LAK predicts that ZrTi3NbN5 (I4mm, no. 107) ((001) biaxial strain, ε∥ = +2.4%, ε⊥ = 0) has a density of states within about 0.2 eV of the Fermi level of 0.422 states/eV per atom. PBE+D3 predicts that BaC2 (P6/mmm, no. 191) has a density of states within about 0.2 eV of the Fermi level of 0.244 states/eV per atom and a mean Fermi velocity of 8.461 10⁵ m/s. PW91 predicts that a sheet of TaS2 has a density of states within about 0.2 eV of the Fermi level of 0.739 states/eV per atom. DFT-PBEsol gives Ni3Ag3Al2 (Pmm2, no. 25) ((001) biaxial strain, ε∥ = +2%, ε⊥ = 0) a density of states within about 0.2 eV of the Fermi level of 0.603 states/eV per atom. DFT-PBE gives Ba2TiPbO6 (P4/mmm, no. 123) (remark: doubtful) a density of states within about 0.2 eV of the Fermi level of 0.029 states/eV per atom. DFT-PBE gives ordered Hf0.8Zr0.2C (R-3m, no. 166) (biaxially strained by -0.75% in the (0001) plane) a density of states within about 0.2 eV of the Fermi level of 0.142 states/eV per atom. DFT-PBEsol predicts that NbWCo4 (F-43m, no. 216) (-2.25% [110] uniaxial strain) has a density of states within about 0.2 eV of the Fermi level of 1.657 states/eV per atom, a spin polarisation near the Fermi level of -5.90 %, a largest spin moment on one atom of 0.167 μB, an energy relative to the unstrained cell of 6.913 meV/atom and a uniaxial stress, positive in tension of -8.454 GPa. LAK gives HfAuTeSe (R3m, no. 160) (at a pressure of 8 GPa) a density of states within about 0.2 eV of the Fermi level of 0.527 states/eV per atom and a mean Fermi velocity of 5.532 10⁵ m/s. DFT-PBEsol predicts that Hf4CN3 (Cmmm, no. 65) (-0.75% [010] uniaxial strain) has a density of states within about 0.2 eV of the Fermi level of 0.240 states/eV per atom, an energy relative to the unstrained cell of 1.211 meV/atom and a uniaxial stress, positive in tension of -4.600 GPa. DFT-PBEsol gives FeNi3B2 (Fmm2, no. 42) (biaxially strained by +1.5% in the (100) plane) a density of states within about 0.2 eV of the Fermi level of 0.810 states/eV per atom, a spin polarisation near the Fermi level of -28.86 % and a largest spin moment on one atom of 1.957 μB. DFT-r2SCAN gives an atomically thin sheet of CuNiO4 a density of states within about 0.2 eV of the Fermi level of 0.255 states/eV per atom, a spin polarisation near the Fermi level of 96.79 % and a largest spin moment on one atom of 0.420 μB. DFT (LDA) predicts that GeBi2S4 (R-3m, no. 166) (using the GeBi2Se4 cell parameters) has a density of states within about 0.2 eV of the Fermi level of 0.554 states/eV per atom. optB86b-vdW gives Ni a density of states within about 0.2 eV of the Fermi level of 1.688 states/eV per atom, a mean Fermi velocity of 2.771 10⁵ m/s, a spin polarisation near the Fermi level of -79.69 %, a shear modulus (Hill average) of 98.71 GPa, a Young's modulus (Hill average) of 256.4 GPa and an elastic constant C11 of 294.1 GPa. In the lab, it shows a shear modulus of 78 GPa (approximate), a Young's modulus of 200 GPa (fcc, 298 K) and a C11 of 250 GPa (298 K). LAK gives AgAu2Sn (Pmm2, no. 25) a density of states within about 0.2 eV of the Fermi level of 0.253 states/eV per atom. DFT-PBE gives TiNbO4 (Cmmm, no. 65) a density of states within about 0.2 eV of the Fermi level of 0.598 states/eV per atom. optB88-vdW predicts that SrCaHfAlO6 (F-43m, no. 216) ((001) biaxial strain, ε∥ = -4.5%, ε⊥ = 0) has a density of states within about 0.2 eV of the Fermi level of 0.407 states/eV per atom.